{"compound": "β-Al0.75Ga1.25O3/β-Al1.25In0.5Ga0.25O3 on β-Ga2O3(001)", "method": "a dielectric-dependent hybrid + spin-orbit coupling", "conduction band offset of β-Al1.25In0.5Ga0.25O3 with respect to β-Al0.75Ga1.25O3 [eV]": -0.150, "computed band gap E_g of β-Al0.75Ga1.25O3 [eV]": 5.714, "computed band gap E_g of β-Al1.25In0.5Ga0.25O3 [eV]": 5.597}
{"compound": "In0.4375Al0.0625Ga0.5P/In0.3125Al0.6875As0.1875P0.8125 heterostructure, coherently strained to (110)-oriented GaAs", "method": "HSE06 + spin-orbit coupling", "conduction band offset of In0.3125Al0.6875As0.1875P0.8125 with respect to In0.4375Al0.0625Ga0.5P [eV]": -0.148, "valence band offset of In0.4375Al0.0625Ga0.5P with respect to In0.3125Al0.6875As0.1875P0.8125 [eV]": 0.207, "computed band gap E_g of In0.4375Al0.0625Ga0.5P [eV]": 2.045, "computed band gap E_g of In0.3125Al0.6875As0.1875P0.8125 [eV]": 2.103}